Computed values

DFT-HSE06 run on GaAs, Ga vacancy defect next to an As vacancy defect, charge +1, spin 1/2, about Cs symmetry, nucleus: As with 4 Ga at 2.45 to 2.47 Å, 4.08 Å from the atom with the most spin, mean of 2 alike (remark: sensitive to the k-mesh; the isotropic part lacks core polarization; in a test radical the isotropic part was over 25% off the all-electron value) finished: ⁷⁵As isotropic hyperfine coupling constant a_iso = 14.7 MHz, axial hyperfine interaction parameter b for ⁷⁵As (where A∥ = a + 2b) = 18.8 MHz